Crystal, Space group, System, Theory, Remark, Result
diamond cubic elemental silicon, -, "tantalum interstitial defect (Ta_i), charge +2, spin 3/2, about Td symmetry, nucleus: Si with 4 Si at 2.35 to 2.44 Å and 1 Ta at 2.79 Å, 2.79 Å from the atom with the most spin, mean of 6 alike", HSE06 hybrid DFT, sensitive to the k-mesh, ∫(ρ↑ − ρ↓) dV over the atom's Voronoi cell 0.139 electrons; spin-up minus spin-down s occupation in the atom's PAW sphere 0.001 electrons; PAW-sphere p spin population of the atom 0.041 electrons; d-orbital spin population in the atom's PAW sphere 0.002 electrons
4H-carborundum, No. 186, "nitrogen interstitial defect (N_i), 4H polytype, charge 0, spin 1/2, about Cs symmetry, nucleus: C with 1 N at 1.37 Å and 2 Si at 1.79 Å, with the most spin", r²SCAN on HSE06 geometries, -, ∫(ρ↑ − ρ↓) dV over the atom's Voronoi cell 0.664 electrons